{"compound": "Mg2SnSiN4", "space_group": "I-4, #82", "system": "-2% equibiaxial strain in (001)", "method": "DFT-PBEsol", "a [Å]": 4.617, "c [Å]": 9.036, "density [g/cm3]": 4.336, "nearest-neighbor distance averaged over all atoms [Å]": 1.877, "distance from nitrogen to the closest atom in its first coordination shell [Å]": 1.762, "maximum distance from N to its first-shell neighbors [Å]": 1.762}
{"compound": "Ca2Au2Pb", "space_group": "P4/mbm", "system": "+1% uniaxial strain along [110]", "method": "DFT-r2SCAN", "density of states within about 0.2 eV of the Fermi energy [states/eV per atom]": 0.392, "tension-positive uniaxial stress [GPa]": 0.610}